We ran r2SCAN+rVV10 with HSE06 band edges on a lanthanum fluoride selenide (10-12)/antimony telluride (0001) heterostructure, lattice match 2 and found that its valence band offset (LaSeF relative to Sb2Te3) is -0.522 eV and its conduction band offset (LaSeF relative to Sb2Te3) is 1.71 eV.
When a film of Cu2SnTe3 (101) on CaMg2Bi2 (0001) is calculated with r2SCAN+rVV10, the minimum interfacial distance is 2.59 Å and the potential step due to the interface dipole is 0.777 eV.
When an indium nitride (10-10)/SmSF (001) heterostructure is calculated with r2SCAN+rVV10 with HSE06 band edges (remark: 4f levels left out), the valence band offset (InN relative to SmSF) is -0.357 eV and the conduction band offset (InN relative to SmSF) is -1.71 eV.
We ran r2SCAN+rVV10 with HSE06 band edges on a zirconium triselenide/molybdenum diselenide van der Waals heterostructure (remark: this method failed a lab check: barrier for holes) and found that its valence band offset (MoSe2 relative to ZrSe3) is 0.197 eV.